| compound | system | method | shortest Fe–O bond distance to the ligand [angstrom] | longest Fe–O(ligand) bond length [angstrom] | length of the shortest Fe–OH₂ bond [angstrom] | d_max(Fe–OH2) [angstrom] |
|---|---|---|---|---|---|---|
| [Fe(H3SiO4)2(H2O)4] in water | octahedral, quintet, ligand bound by 2 O, protonated at O ×6; ligand, in any protonation state: silicate | B3LYP-D4/C-PCM with no outer waters | 1.988 | 2.136 | 2.199 | 2.330 |